Simulation summary

1. SeS2 (space group C2), at 4 GPa: PBE+D3(BJ) volume 20.0 Å3/atom